* SnTi₃ (Cmcm, #63), (110) slab, 5.0 Å slab: HSEsol (remark: doubtful: it includes the strain energy of another functional's geometry) surface energy γ 1.78 J/m^2
* CaSe₆Y₅ (C2/m, #12), (010) slab, 18.1 Å slab: PET-OMat-S (machine-learned potential) surface energy γ 0.80 J/m^2
* Ag2SiS3 (Cmc21), (100) surface, 5.7 Å film: HSE06 surface energy γ 0.14 J/m^2
* BeCd₂SeTe₂ (I4̄m2, #119), (100) slab, 8.5 Å slab: MS0 surface energy γ 0.29 J/m^2
* NiPd₂Te₆ (P3̄1m, #162), (101̄0) slab, 17.9 Å slab: PET-OMat-S (machine-learned potential) surface energy γ 0.52 J/m^2
* Sc2HfCu (P4/mmm), (110) surface, 4.4 Å film: HSEsol+SOC (remark: doubtful: it includes the strain energy of another functional's geometry) surface energy γ 1.32 J/m^2
* MoPd₃ (R3̄m, #166), (101̄0) slab, 7.9 Å slab: r2SCAN surface energy γ 2.04 J/m^2
* CaMgCu (P4/nmm), (100) surface, 12.7 Å film: SG4 (remark: doubtful: it includes the strain energy of another functional's geometry) surface energy γ 0.84 J/m^2
* Cd₂CuGaS₄ (Cm, #8), (010) slab, 5.8 Å slab: LDA (remark: doubtful: it includes the strain energy of another functional's geometry) surface energy γ 0.52 J/m^2
* Np (P4/nmm, #129), (100) slab, 9.1 Å slab: r2SCAN+SOC (remark: doubtful: it includes the strain energy of another functional's geometry) surface energy γ 1.93 J/m^2
* Ca₂Ga₆Zn (C2/m, #12), (110) slab, 5.0 Å slab: r2SCAN+D3(BJ) (remark: doubtful: it includes the strain energy of another functional's geometry) surface energy γ 0.91 J/m^2
* Al5P4As (Cm), (010) surface, 5.8 Å film: TM (remark: doubtful: it includes the strain energy of another functional's geometry) surface energy γ 1.05 J/m^2
* Ag₄Cu (C2/c, #15), (001) slab, 4.6 Å slab: r2SCAN surface energy γ 0.95 J/m^2
* Ag3AsS4 (I-42m), (100) surface, 14.1 Å film: PBEsol surface energy γ 0.36 J/m^2
* BaBi₂O₆ (P3̄1m, #162), (112̄0) slab, 8.4 Å slab: LDA surface energy γ 1.10 J/m^2
* CsIF6 (R-3), (11-20) surface, 4.1 Å film: HISS (remark: doubtful: it includes the strain energy of another functional's geometry) surface energy γ 0.07 J/m^2
* Y2Pt6Si (C2/m), (110) surface, 9.5 Å film: PET-MAD-S 1.6 (machine-learned potential) surface energy γ 1.85 J/m^2
* BaBiLi (P6₃/mmc, #194), (112̄0) slab, 9.9 Å slab: mBEEF (remark: doubtful: it includes the strain energy of another functional's geometry) surface energy γ 0.59 J/m^2
* MgZrPd2 (P4/mmm), (110) surface, 4.5 Å film: HSEsol (remark: doubtful: it includes the strain energy of another functional's geometry) surface energy γ 1.33 J/m^2
* MgTi (P4/nmm, #129), (101) slab, 8.2 Å slab: EAM (force field) surface energy γ 0.88 J/m^2
* In₂NNi₆ (Fm3̄m, #225), (111) slab, 13.0 Å slab: N12 (remark: doubtful: it includes the strain energy of another functional's geometry) surface energy γ 1.43 J/m^2
* LaPd4Ge2 (P42/mnm), (001) surface, 7.9 Å film: HSE06 (remark: doubtful: it includes the strain energy of another functional's geometry) surface energy γ 1.42 J/m^2
* CNSn₂Zr₄ (P3̄m1, #164), (112̄0) slab, 5.0 Å slab: r2SCAN+rVV10+SOC (remark: doubtful: it includes the strain energy of another functional's geometry) surface energy γ 1.95 J/m^2
* F₆MgPd (R3̄, #148), (101̄0) slab, 7.2 Å slab: LDA (remark: doubtful: it includes the strain energy of another functional's geometry) surface energy γ 1.40 J/m^2